{"formula": "the reaction HCOOH* → CHOH* + O* on Ru(10-15) precovered with 1.2 dmbd per nm²", "case": "1.69 nm² cell, dmbd: 2,3-dimethylbutadiene", "xc": "harmonic transition-state theory on optB88-vdW//rev-vdW-DF2", "remark": "the same calculation in rev-vdW-DF2 missed its lab check on clean surfaces' barriers; any barrier to entering the layer is left out", "log10 of the reactive uptake coefficient at 300 °C, excluding site blocking by the layer": 0.0}